{"formula": "Ag(111)/ScB2(10−11)", "xc": "r²SCAN+rVV10", "work of separation [J/m²]": 2.05, "work of adhesion (at most twice the metal's surface energy) [J/m²]": 2.05, "contact angle [degrees]": 49, "spacing [Å]": 2.24}
{"formula": "ZnSe(100) with a LaYO3(100) overlayer", "xc": "r²SCAN+rVV10", "work of separation [J/m²]": 0.92, "shortest distance across [Å]": 1.93, "interface dipole [eV]": -1.37}
{"formula": "LaP(100) with a BPO4(100) overlayer", "xc": "r²SCAN+rVV10", "work of separation [J/m²]": 0.32, "shortest distance across [Å]": 2.77, "interface dipole [eV]": -0.42}
{"formula": "Ca2Ta2O7(110) with a ZrW2(110) overlayer", "xc": "r²SCAN+rVV10", "remark": "this method failed a lab check: work of separation", "work of separation [J/m²]": 1.84}